Calculated properties

amorphous In-Ga oxide (In:Ga = 1:5), O atom (neighbours Ga at 1.86 Å (which has 4 O), Ga at 1.87 Å (5 O), In at 2.05 Å (5 O); 3.35 Å from the defect) at an O vacancy (charge 0; the missing O was bonded to 1 In and 2 Ga; nearest metals Ga at 1.3 Å, Ga at 1.4 Å, In at 2.6 Å, Ga at 3.3 Å and In at 3.7 Å), 1 eV broadening, energy scale calibrated to ZnO's measured peak by r²SCAN with half a core hole (remark: such values missed their lab check; a learned potential made the glass) -> oxygen K-edge photoabsorption onset (defined by σ reaching 0.25 Mb) 532.34 eV, E_centroid (O K-edge XAS, 528–548 eV) 539.30 eV, O K-edge XAS peak position (1st of 2 peaks) 534.8 eV, photon energy of O K-edge absorption peak 2 of 2 539.6 eV
a-InZnO (In:Zn = 1:5), O atom (of a hydroxyl; neighbours Zn at 2.03 Å (which has 4 O), In at 2.24 Å (6 O), In at 2.26 Å (5 O); H at 1.011 Å; 1.01 Å from the defect) at interstitial H (charge +1; as a hydroxyl; nearest metals Zn at 2.3 Å, Zn at 2.4 Å, In at 2.5 Å, In at 2.7 Å and Zn at 2.9 Å), convolved with a 1 eV broadening function, energies calibrated on the observed peak of ZnO by LAK with a full core hole on r²SCAN geometries (remark: such values missed their lab check; a learned potential made the glass) -> oxygen K-edge photoabsorption onset (defined by σ reaching 0.25 Mb) 533.09 eV, E_centroid (O K-edge XAS, 528–548 eV) 539.56 eV, O K-edge XAS peak position (1st of 2 peaks) 534.9 eV, photon energy of O K-edge absorption peak 2 of 2 539.6 eV
amorphous InGaZnO4 of low density (5.53 g/cm³), O atom (neighbours Ga at 1.85 Å (which has 4 O), Ga at 1.87 Å (4 O), In at 2.21 Å (5 O); 2.94 Å from the defect) at an O vacancy (charge 0; the missing O was bonded to 2 In and 1 Ga; nearest metals Ga at 1.8 Å, In at 1.8 Å, In at 2.7 Å, Ga at 2.9 Å and Zn at 3.3 Å), 1 eV broadening, energy scale calibrated to ZnO's measured peak by LAK with a full core hole on r²SCAN geometries (remark: such values missed their lab check; a learned potential made the glass) -> oxygen K-edge photoabsorption onset (defined by σ reaching 0.25 Mb) 532.13 eV, E_centroid (O K-edge XAS, 528–548 eV) 538.77 eV, O K-edge XAS peak position (1st of 4 peaks) 534.7 eV, photon energy of O K-edge absorption peak 2 of 4 539.0 eV, O K-edge photoabsorption peak location (no. 3 of 4) 542.3 eV, energy of the 4th of 4 peaks in the oxygen K-edge X-ray absorption spectrum 545.3 eV
amorphous In-Ga-Zn oxide (In:Ga:Zn = 2:3:1), O atom (neighbours Ga at 1.87 Å (which has 4 O), In at 2.25 Å (5 O), In at 2.25 Å (5 O), In at 2.41 Å (6 O)), defect-free, quenched sample 5, 1 eV broadening, energy scale calibrated to ZnO's measured peak by r²SCAN with half a core hole (remark: such values missed their lab check; a learned potential made the glass) -> oxygen K-edge photoabsorption onset (defined by σ reaching 0.25 Mb) 531.68 eV, E_centroid (O K-edge XAS, 528–548 eV) 538.68 eV, O K-edge XAS peak position (1st of 3 peaks) 533.1 eV, photon energy of O K-edge absorption peak 2 of 3 537.4 eV, O K-edge photoabsorption peak location (no. 3 of 3) 543.4 eV
a-GaZnO (Ga:Zn = 1:5), random O atom, pristine by LAK with a full core hole on r²SCAN geometries (remark: such values missed their lab check; a learned potential made the glass) -> mean O K-edge leading-edge position at 0.25 Mb for the 22 sites with 1 Ga and 3 Zn in the first coordination shell (1 eV broadening, calibrated to the experimental ZnO peak position) 532.33 eV, 24-site average of the K-shell photoabsorption threshold Eth of O in 4-fold Zn coordination (0.25 Mb crossing, 1 eV smearing, calibrated to the experimental ZnO peak position) 531.98 eV, mean O K-edge centroid energy for 56 sites (528–548 eV window, 1 eV broadening, calibrated against the experimental ZnO peak) 538.55 eV, O K-edge absorption centroid (528–548 eV, 1 eV broadening, calibrated to the measured ZnO peak, minimum over 56 sites) 538.16 eV, highest O K-edge XAS centroid among 56 sites (528–548 eV window, 1 eV broadening, aligned to the experimental peak of ZnO) 539.10 eV, 1σ width of the distribution of O K-edge spectral centroids over 56 absorbing sites 0.22 eV
a-GaZnO (Ga:Zn = 2:1), O atom (neighbours Ga at 1.87 Å (which has 4 O), Ga at 1.89 Å (4 O), Ga at 2.15 Å (5 O)), pristine, quenched model 5, 1 eV broadening, energies calibrated against the measured ZnO peak by LAK with a full core hole on r²SCAN geometries (remark: such values missed their lab check; a learned potential made the glass) -> oxygen K-edge photoabsorption onset (defined by σ reaching 0.25 Mb) 532.62 eV, E_centroid (O K-edge XAS, 528–548 eV) 538.49 eV, O K-edge XAS peak position (1st of 2 peaks) 534.5 eV, photon energy of O K-edge absorption peak 2 of 2 538.0 eV
a-InZnO (In:Zn = 5:1), O atom (neighbours Zn at 1.86 Å (which has 4 O), Zn at 2.01 Å (5 O), In at 2.12 Å (5 O), In at 2.27 Å (5 O); 2.72 Å from the defect) at an O vacancy (charge 0; the missing O was bonded to 2 In and 2 Zn; nearest metals In at 1.6 Å, Zn at 1.9 Å, In at 2.2 Å, Zn at 2.7 Å and In at 3.8 Å), convolved with a 1 eV broadening function, energies calibrated on the observed peak of ZnO by r²SCAN with half a core hole (remark: such values missed their lab check; a learned potential made the glass; it may ionize in a larger cell) -> oxygen K-edge photoabsorption onset (defined by σ reaching 0.25 Mb) 531.60 eV, E_centroid (O K-edge XAS, 528–548 eV) 538.76 eV, O K-edge XAS peak position (1st of 3 peaks) 534.4 eV, photon energy of O K-edge absorption peak 2 of 3 538.4 eV, O K-edge photoabsorption peak location (no. 3 of 3) 541.3 eV
a-InZnO (In:Zn = 1:1), O atom (neighbours In at 2.04 Å (which has 5 O), In at 2.12 Å (5 O), In at 2.27 Å (6 O); 3.03 Å from the defect) at an O vacancy (charge +2; the missing O was bonded to 4 In; nearest metals In at 2.6 Å, In at 2.7 Å, In at 2.7 Å, In at 2.8 Å and Zn at 3.4 Å), convolved with a 1 eV broadening function, energies calibrated on the observed peak of ZnO by LAK with a full core hole on r²SCAN geometries (remark: such values missed their lab check; a learned potential made the glass; includes a lasting rearrangement of the glass) -> oxygen K-edge photoabsorption onset (defined by σ reaching 0.25 Mb) 530.97 eV, E_centroid (O K-edge XAS, 528–548 eV) 538.18 eV, O K-edge XAS peak position (1st of 3 peaks) 532.4 eV, photon energy of O K-edge absorption peak 2 of 3 535.5 eV, O K-edge photoabsorption peak location (no. 3 of 3) 537.6 eV
amorphous Ga-Zn oxide (Ga:Zn = 1:1), O atom (neighbours Zn at 1.86 Å (which has 3 O), Ga at 1.87 Å (4 O), Zn at 1.92 Å (4 O)), defect-free, quenched sample 5, 1 eV broadening, energy scale calibrated to ZnO's measured peak by LAK with a full core hole on r²SCAN geometries (remark: such values missed their lab check; a learned potential made the glass) -> oxygen K-edge photoabsorption onset (defined by σ reaching 0.25 Mb) 531.83 eV, E_centroid (O K-edge XAS, 528–548 eV) 538.92 eV, O K-edge XAS peak position (1st of 4 peaks) 533.7 eV, photon energy of O K-edge absorption peak 2 of 4 538.3 eV, O K-edge photoabsorption peak location (no. 3 of 4) 542.3 eV, energy of the 4th of 4 peaks in the oxygen K-edge X-ray absorption spectrum 545.5 eV
a-InGaO (In:Ga = 1:2), mean spectrum of 8 random O atoms, pristine, quenched model 3, 1 eV broadening, energies calibrated against the measured ZnO peak by LAK with a full core hole on r²SCAN geometries (remark: such values missed their lab check; a learned potential made the glass) -> oxygen K-edge photoabsorption onset (defined by σ reaching 0.25 Mb) 531.90 eV, E_centroid (O K-edge XAS, 528–548 eV) 538.62 eV, O K-edge XAS peak position (1st of 2 peaks) 534.5 eV, photon energy of O K-edge absorption peak 2 of 2 537.4 eV
a-InGaZnO (In:Ga:Zn = 1:4:1), O atom (neighbours Ga at 1.86 Å (which has 4 O), In at 2.06 Å (5 O), In at 2.15 Å (5 O)), pristine, quenched model 1, 1 eV broadening, energies calibrated against the measured ZnO peak by LAK with a full core hole on r²SCAN geometries (remark: such values missed their lab check; a learned potential made the glass) -> oxygen K-edge photoabsorption onset (defined by σ reaching 0.25 Mb) 531.98 eV, E_centroid (O K-edge XAS, 528–548 eV) 538.60 eV, O K-edge XAS peak position (1st of 3 peaks) 533.5 eV, photon energy of O K-edge absorption peak 2 of 3 536.5 eV, O K-edge photoabsorption peak location (no. 3 of 3) 547.2 eV
a-InGaO (In:Ga = 1:1), O atom (neighbours Ga at 2.00 Å (which has 4 O), In at 2.15 Å (5 O), In at 2.24 Å (6 O), In at 2.39 Å (6 O); 2.19 Å from the defect) at an O vacancy (charge +2; the missing O was bonded to 1 In and 3 Ga; nearest metals Ga at 2.2 Å, Ga at 2.3 Å, Ga at 2.3 Å, In at 2.7 Å and Ga at 3.0 Å), convolved with a 1 eV broadening function, energies calibrated on the observed peak of ZnO by LAK with a full core hole on r²SCAN geometries (remark: such values missed their lab check; a learned potential made the glass) -> oxygen K-edge photoabsorption onset (defined by σ reaching 0.25 Mb) 531.46 eV, E_centroid (O K-edge XAS, 528–548 eV) 538.43 eV, O K-edge XAS peak position (1st of 3 peaks) 532.8 eV, photon energy of O K-edge absorption peak 2 of 3 536.3 eV, O K-edge photoabsorption peak location (no. 3 of 3) 540.3 eV
a-InGaZnO (In:Ga:Zn = 3:1:1), O atom (neighbours In at 2.00 Å (which has 5 O), In at 2.02 Å (5 O), In at 2.07 Å (6 O)), pristine, quenched model 7, 1 eV broadening, energies calibrated against the measured ZnO peak by r²SCAN with a full core hole (remark: such values missed their lab check; a learned potential made the glass) -> oxygen K-edge photoabsorption onset (defined by σ reaching 0.25 Mb) 531.33 eV, E_centroid (O K-edge XAS, 528–548 eV) 538.73 eV, O K-edge XAS peak position (1st of 2 peaks) 533.1 eV, photon energy of O K-edge absorption peak 2 of 2 539.7 eV
a-InZnO (In:Zn = 2:1), O atom (neighbours Zn at 1.88 Å (which has 3 O), In at 2.04 Å (6 O), In at 2.13 Å (5 O)), pristine, quenched model 6, 1 eV broadening, energies calibrated against the measured ZnO peak by r²SCAN with a full core hole (remark: such values missed their lab check; a learned potential made the glass) -> oxygen K-edge photoabsorption onset (defined by σ reaching 0.25 Mb) 531.26 eV, E_centroid (O K-edge XAS, 528–548 eV) 538.43 eV, O K-edge XAS peak position (1st of 3 peaks) 532.9 eV, photon energy of O K-edge absorption peak 2 of 3 536.3 eV, O K-edge photoabsorption peak location (no. 3 of 3) 540.3 eV
a-InZnO (In:Zn = 1:2), O atom (neighbours Zn at 2.01 Å (which has 5 O), Zn at 2.03 Å (4 O), Zn at 2.12 Å (4 O), In at 2.13 Å (6 O)), pristine, quenched model 7, 1 eV broadening, energies calibrated against the measured ZnO peak by r²SCAN with half a core hole (remark: such values missed their lab check; a learned potential made the glass) -> oxygen K-edge photoabsorption onset (defined by σ reaching 0.25 Mb) 531.94 eV, E_centroid (O K-edge XAS, 528–548 eV) 538.54 eV, O K-edge XAS peak position (1st of 3 peaks) 534.7 eV, photon energy of O K-edge absorption peak 2 of 3 536.6 eV, O K-edge photoabsorption peak location (no. 3 of 3) 541.3 eV
a-InGaZnO (In:Ga:Zn = 3:2:1), O atom (neighbours Ga at 2.00 Å (which has 6 O), Zn at 2.02 Å (4 O), In at 2.19 Å (5 O), In at 2.35 Å (5 O)), pristine, quenched model 2, 1 eV broadening, energies calibrated against the measured ZnO peak by LAK with a full core hole on r²SCAN geometries (remark: such values missed their lab check; a learned potential made the glass) -> oxygen K-edge photoabsorption onset (defined by σ reaching 0.25 Mb) 531.24 eV, E_centroid (O K-edge XAS, 528–548 eV) 538.26 eV, O K-edge XAS peak position (1st of 3 peaks) 532.4 eV, photon energy of O K-edge absorption peak 2 of 3 534.7 eV, O K-edge photoabsorption peak location (no. 3 of 3) 539.6 eV